* Ga2HfTaN5 (space group Pm): r2SCAN meta-GGA enthalpy of formation -1.08 eV per atom
* Ag$_{3}$Fe$_{3}$Ga$_{2}$O$_{3}$F$_{12}$ (space group #155): r2SCAN meta-GGA enthalpy of formation -2.10 eV per atom
* Ni$_{2}$IrO$_{5}$ (space group #12): r2SCAN+U largest site-resolved magnetic moment 1.70 Bohr magnetons, magnetisation μ$_{0M}$ 0.00 T, absolute spin polarisation at the Fermi level 0.00 %, magnetic energy difference ΔE = E$_{other}$ − E$_{FM}$ (lowest-energy other order) -27 meV per magnetic atom
* Mg$_{3}$W$_{7}$N$_{12}$ (space group #148): G₀W₀@HSE06 with spin-orbit coupling signed inversion gap at the G0W0 level (negative when bands are inverted) -0.03 eV, G0W0 class margin 0.03 eV
* Fe$_{5}$Si$_{2}$S (space group #123): r2SCAN meta-GGA net spin moment 0.00 μ_B/atom
* Ga$_{7}$C (space group #2): r2SCAN meta-GGA V/N 18.2 Å^3/atom
* Ti$_{6}$Ge (space group #166): r2SCAN meta-GGA ρ$_{calc}$ 5.00 g/cm^3, energy relative to competing phases 231 meV per atom, cohesive energy of the solid 4.63 eV per atom, DOS at the Fermi level 0.88 per eV per atom
* Pd4H3 (space group Pm-3m): derived from the RPA on the volume (on r2SCAN's orbitals) RPA mass density 10.68 g/cm^3